{"formula": "a-HfO2 with F coverage of 6.7 nm⁻²", "case": "surface O atom (bonded to 2 Hf, and to Si of the adsorbate; 2.3 Å below the adsorbate-free surface's top heavy atom) beside reacted SiCl4 (split into Cl3Si (on O) and Cl (on Hf)), adsorbate coverage of 0.84 per nm²", "xc": "HSE06 ΔSCF on r2SCAN+rVV10 geometries", "remark": "its lab check passed, but had no case like this; one small patch, and a learned potential made the glass; the surface is metastable, as it has a lower form; other products may be lower", "E_B(O 1s) (adsorbate-free surface E_vac = 0, calibrated to one experimental line) [eV]": 537.62, "O 1s relative binding energy (substrate line set to zero) [eV]": 1.99}
{"formula": "α-cristobalite SiO2(101) surface with 4.9 single silanol groups per nm²", "case": "O atom (in C4H10AlO3; bonded to 2 O) of the adsorbed product of the step O-AlEt2* + O3 → O-AlEt(CH2CH2-OOOH)* (earlier: AlEt3 monomer binds at O-H and loses Et as C2H6), adsorbate coverage of 0.61 per nm²", "xc": "r2SCAN ΔSCF on r2SCAN+rVV10 geometries", "remark": "its lab check passed, but had no case like this; the product may have lower forms; less sure, as electrons probably drifted into a level that the hole pulls down", "E_B(O 1s) (adsorbate-free surface E_vac = 0, calibrated to one experimental line) [eV]": 539.97, "O 1s relative binding energy (substrate line set to zero) [eV]": 2.00, "final-state (screening) contribution to the O 1s binding energy shift from the substrate line [eV]": -0.58}